Calculated properties

Task: estimate the DFT-HSE06 result for oxygen interstitial close to the amorphous HfO2/amorphous In3GaZn2O8 interface (1.8 Å into the amorphous In3GaZn2O8 from interface 1, bonded to 1 Hf + 1 In + 1 O at charge +2, bonded to 2 Hf + 1 Zn at charge -2) (remark: one site in one model; the glass itself may hold the carrier; its depth differs with its charge; this method missed its lab check; includes rebonding).
Answer: ΔQ between the relaxed geometries of charge states 0 and -2 18.6 amu^½ Å

Task: estimate the DD-r2SCAN result for interstitial B in monoclinic HfO2 in P21/c (net spin 0 μB at charge +1 and 1 μB at charge 0) (remark: one charge is never the lowest (negative U)).
Answer: mass-weighted atomic displacement between the relaxed +1 and 0 charge states 2.65 amu^½ Å and maximum atomic displacement between charge states +1 and 0 0.23 Å

Q: What does DFT-HSE06 give for a Cu_Si center in 4H-SiC (Si(h) site, total magnetization 3 μ_B (q = 0) and 2 μ_B (q = -1))?
A: The mass-weighted atomic displacement between the relaxed 0 and -1 charge states is 0.80 amu^½ Å and the maximum atomic displacement between charge states 0 and -1 is 0.06 Å.

Task: estimate the DFT-r2SCAN result for the S_O–V_O pair in alpha-quartz SiO2 (total spin moment of 1 μB in the +1 charge state and 0 μB in the 0 charge state, with a metastable structure in the +1 charge state) (remark: one charge is never the lowest (negative U)).
Answer: mass-weighted atomic displacement between the relaxed +1 and 0 charge states 1.82 amu^½ Å and maximum atomic displacement between charge states +1 and 0 0.12 Å

Task: estimate the HISS result for the Si_N–V_N pair in beta-Si3N4 in P63/m, #176 (at N sites with 3 Si neighbors (average 1.74 Å) and 3 Si neighbors (average 1.74 Å), spin moment 1 μB in the -1 charge state and 0 μB in the -2 charge state) (remark: one charge is never the lowest (negative U)).
Answer: mass-weighted atomic displacement between the relaxed -1 and -2 charge states 1.88 amu^½ Å and maximum atomic displacement between charge states -1 and -2 0.19 Å

Task: estimate the DFT-HSE06 result for a vacancy of Ga next to a vacancy of N in wurtzite GaN in P63mc (net spin 2 μB at charge +2 and 1 μB at charge +1).
Answer: mass-weighted atomic displacement between the relaxed +2 and +1 charge states 1.79 amu^½ Å and maximum atomic displacement between charge states +2 and +1 0.14 Å

Q: What does DFT-r2SCAN give for a V_O center in α-Al2O3 in R-3c, #167 (net magnetization 1 μB (q = -1), 0 μB (q = -2)) (remark: one charge is never the lowest (negative U); one charge would lose its carrier to a band)?
A: The mass-weighted atomic displacement between the relaxed -1 and -2 charge states is 2.07 amu^½ Å and the maximum atomic displacement between charge states -1 and -2 is 0.26 Å.

Q: What does DFT-HSE06 give for the Sn_Ga–V_O pair in monoclinic Ga1 In1 O4 Zn1 in P2/m, #10 (ordered cations, at the O site with nearest neighbours 2 Ga + 2 Zn (d_avg = 1.99 Å), spin moment 1 μB in the +2 charge state and 0 μB in the +1 charge state) (remark: one charge is never the lowest (negative U); the pair isn't bound at some charges)?
A: The mass-weighted atomic displacement between the relaxed +2 and +1 charge states is 3.88 amu^½ Å and the maximum atomic displacement between charge states +2 and +1 is 0.23 Å.